Calculated properties

formula & symmetry & theory & result \\
\hline
MoVNbTa & Imm2, No. 44 & r2SCAN meta-GGA & unscreened intraband plasma energy 5.88 eV; minimum unscreened plasma energy over polarizations 4.71 eV; lowest plasmon frequency 14.59 eV; LSPR quality factor −ε′/ε″ (λ = 633 nm) 0.08; solar absorptance at zero transmittance 34 %; luminous transmittance T$_{lum}$ for a 10 nm thin film 18 % \\
ZnCo$_{2}$Ta$_{2}$Ti$_{5}$ & P4/mbm, No. 127 & r2SCAN meta-GGA & unscreened intraband plasma energy 3.02 eV; minimum unscreened plasma energy over polarizations 1.50 eV; lowest plasmon frequency 16.57 eV; solar absorptance at zero transmittance 41 %; luminous transmittance T$_{lum}$ for a 10 nm thin film 19 %; width of the hyperbolic region 0.00 eV \\